Simulation summary

r²SCAN gives CHf4N2 (C2/m) a formation enthalpy of -1.4 eV per atom.

r2SCAN+U shifted to the HSE06 gap predicts that Sr2FeNbO6 (strontium iron niobate) (P4/mmm) has a refractive index for 589 nm light polarised normal to the c axis of 2.24 and an index of refraction along c at a wavelength of 589 nm of 2.25.

r2SCAN+rVV10 gives RbSSeY (P63mc) an energy above the ground-state hull of 7 meV/atom, an E_coh of 4.84 eV per atom and a theoretical density of 4.16 g/cm^3.

r²SCAN gives Ag7Zn2Al3 (P2/m) an absorptive part of the interband relative permittivity at 0.5 eV of 122, an absorptive part of the interband relative permittivity at 0.75 eV of 68, an absorptive part of the interband relative permittivity at 1 eV of 44, an absorptive part of the interband relative permittivity at 1.25 eV of 33, an absorptive part of the interband relative permittivity at 1.5 eV of 27 and an absorptive part of the interband relative permittivity at 2 eV of 16.

r²SCAN gives GaMg6Sn (Amm2) a Fermi-level DOS projected onto Ga 4s orbitals (per eV per Ga atom) of 0.096, a Fermi-level DOS projected onto Ga 4p orbitals (per eV per Ga atom) of 0.42, a Fermi-level DOS projected onto Sn 5s orbitals (per eV per Sn atom) of 0.049 and a Fermi-level DOS projected onto Sn 5p orbitals (per eV per Sn atom) of 0.42.

r²SCAN predicts that HfTi4Sn (P6/mmm) has an electronic DOS at the Fermi energy of 0.34 per eV per atom.

r2SCAN+rVV10 gives AuSn4P2 (C2/m) an elastic constant C46 of 6.2 GPa.

r2SCAN+rVV10 gives BaHfSb2 (R-3m) a position of the reflectivity dip of 520 nm and a dip reflectance of 32 %.

r²SCAN gives CaSb4V3 (Fmmm) an elastic constant C11 of 130 GPa, an elastic constant C12 of 21.3 GPa, an elastic constant C13 of 23.3 GPa, an elastic constant C22 of 111 GPa, an elastic constant C23 of 29.2 GPa and an elastic constant C33 of 115 GPa.

r²SCAN predicts that CCa2P2Tc2 (C2/m) has a formation enthalpy of -0.8 eV per atom.

r2SCAN+rVV10 predicts that LiS6Tl3U2 (C2/m) has a dNN(U–S) of 2.69 Å, a dNN(Li–S) of 2.76 Å and a dNN(Tl–S) of 3.17 Å.

r²SCAN predicts that AlRhSc2 (P4/mmm) has an average net Bader charge per Sc atom of 1.47 e, an average net Bader charge per Rh atom of -1.97 e and an average net Bader charge per Al atom of -0.98 e.